Calculated properties

Compound & Case & Theory & Remark & Result \\
\hline
Co native oxide surface model: wurtzite CoO(0001), 5.7 OH/nm², all bridging & reaction O-[C6H11]* + MoCl5 → O-MoCl4* + [C6H11]Cl* at a full inhibitor layer of 3-hexyne (bound by hexyne + H* → C6H11*; 2.8 per nm²), 1.40 nm² cell, gas at 10 Pa & transition-state theory on optB88-vdW//r²SCAN+rVV10 & not checked against measurements; a higher saddle may lie on the way; a product has no bond to the surface, and might desorb; a surface atom is drawn up, over an unknown barrier; an unconfirmed saddle; its electronic state is in doubt; other bonds change too; the adsorbed precursor is ionized, so this holds only at about one per cell; this method nearly closes the oxide's gap; with estimated vibrations & log10 of the net rate per site in s⁻¹ at 250 °C, ignoring competing reactions -15.4; log10 of the net rate per site in s⁻¹ at 400 °C, ignoring competing reactions -12.1; log10 of the net rate per site in s⁻¹ at 550 °C, ignoring competing reactions -10.0 \\
chlorinated monoclinic HfO$_2$(-111) slab with a terminal Cl density of 2.3 nm⁻² and a bridging Cl density of 6.9 nm⁻² & reaction Cl* + MoO2Cl2 → MoO2Cl3* (bound by one of its O in the place of that Cl), 1.31 nm² cell, gas at 10 Pa & transition-state theory on rev-vdW-DF2//r²SCAN+rVV10 & this method missed its lab check on sticking probabilities; includes the strain of a crowded layer & Arrhenius E$_a$ of the reaction from the adsorbed state at 250 °C 0.65 eV; log10 of the surface reaction rate constant relative to the adsorbed state, k in s⁻¹, T = 250 °C 5.1; common logarithm of the rate coefficient for the reverse process (per second) at 250 °C 6.3; log10 of the forward rate per site in s⁻¹ at 250 °C, ignoring the reverse reaction -4.6 \\